We ran r²SCAN on an H atom (neighbours In at 1.89 Å (which has 5 O), In at 2.08 Å (4 O); nearest O at 2.67 and 2.73 Å) at an O vacancy holding one H (charge +1; as H on metal; the missing O was bonded to 3 In; nearest metals In at 2.1 Å, In at 2.2 Å, In at 2.6 Å, Ga at 2.7 Å and Ga at 3.2 Å) in amorphous In-Ga-Zn oxide (In:Ga:Zn = 2:1:3) (remark: such values missed their lab check, which had only other elements; a learned potential made the glass) and found that its C_Q(²H) is 0.047 MHz and its EFG asymmetry parameter η is 0.23.
When an H atom (neighbours Zn at 1.78 Å (which has 3 O), Zn at 1.80 Å (3 O), Zn at 2.01 Å (4 O); nearest O at 2.47 and 2.65 Å) at an O vacancy holding one H (charge -1; as H on metal; the missing O was bonded to 1 Ga and 3 Zn; nearest metals Zn at 1.6 Å, Zn at 1.8 Å, Ga at 1.9 Å, Zn at 2.0 Å and In at 3.4 Å) in a-InGaZnO4 is calculated with r²SCAN (remark: such values missed their lab check, which had only other elements; a learned potential made the glass; metals trap two of the electrons, and in HSE06 such forms are almost never as stable as charge +1; the sign means little, as η is near 1), the C_Q(²H) is -0.032 MHz and the EFG asymmetry parameter η is 1.
We ran LAK on r2SCAN geometries on an H atom (neighbours Ga at 1.58 Å (which has 3 O), Zn at 2.12 Å (3 O); nearest O at 2.56 and 2.56 Å) at an O vacancy holding one H (charge +1; as H on metal; the missing O was bonded to 1 Ga and 3 Zn; nearest metals Ga at 1.7 Å, Zn at 2.2 Å, Zn at 2.3 Å, Zn at 2.6 Å and Zn at 3.4 Å) in amorphous Ga-Zn-O with Ga:Zn = 1:2 (remark: such values missed their lab check, which had only other elements; a learned potential made the glass) and found that its C_Q(²H) is 0.072 MHz and its EFG asymmetry parameter η is 0.14.
When an H atom (neighbours Zn at 1.74 Å (which has 4 O), In at 2.15 Å (4 O), In at 2.21 Å (4 O); nearest O at 2.53 and 2.56 Å) at an O vacancy holding one H (charge +1; as H on metal; the missing O was bonded to 4 In and 1 Zn; nearest metals Zn at 2.1 Å, In at 2.3 Å, In at 2.3 Å, In at 2.5 Å and In at 2.7 Å) in amorphous In-Zn-O with In:Zn = 2:1 is calculated with LAK on r2SCAN geometries (remark: such values missed their lab check, which had only other elements; a learned potential made the glass), the C_Q(²H) is 0.022 MHz and the EFG asymmetry parameter η is 0.69.